Within transition-state theory on r2SCAN+rVV10, the reaction O-SiH3* + NH3 → O-SiH2(NH2)* + H2 (co-reactant's ligand exchange; following O-H* + SiH3(NiPr2) → O-SiH3* + HNiPr2; the grafted Si is bonded to one O of the surface) on α-cristobalite SiO2(101) with 4.9 single Si-OH groups per nm² (cell cross-section 1.63 nm² parallel to the surface) (remark: this method missed its lab check on barriers; a higher saddle may lie on the way) is found to have a log10 of the rate constant of crossing the barrier in s⁻¹ (from the adsorbed state, 300 °C) of 0.4 and a log10 of the rate constant of crossing the barrier in s⁻¹ (from the adsorbed state, 400 °C) of 1.8.

Within transition-state theory on rev-vdW-DF2//r2SCAN+rVV10, the reaction SiH2* → SiH* + H* (decomposition of an adsorbed fragment; the group's H moves to a surface Si atom that is two bonds from its site) bridging the two atoms of one dimer (Si and Si) on otherwise clean Si(001)-2×1 (2.36 nm² cell) (remark: r2SCAN+rVV10 missed its lab check on barriers; the path was followed in a higher electronic state) is found to have a log10 of the rate constant of crossing the barrier in s⁻¹ (400 °C) of 5.9, a log10 of the rate constant of crossing the barrier in s⁻¹ (600 °C) of 7.5, a log10 of the rate constant of crossing the barrier in s⁻¹ (800 °C) of 8.6 and a log10 of the rate constant of crossing the barrier in s⁻¹ (1000 °C) of 9.3.

Within transition-state theory on HSE06-D3(BJ)//r2SCAN+rVV10 with a ωB97M-V cluster correction, the reaction O-H* + MoO2Cl2 → O-MoO2Cl* + HCl (first ligand exchange) on Si0.5Ge0.5(100), with OH on each dimer's Si and H on its Ge, on alternate sides of the row (1.22 nm² cell) (remark: r2SCAN+rVV10 missed its lab check on barriers; one random arrangement of the alloy) is found to have a log10 of the rate constant of crossing the barrier in s⁻¹ (from the adsorbed state, 400 °C) of 7.9.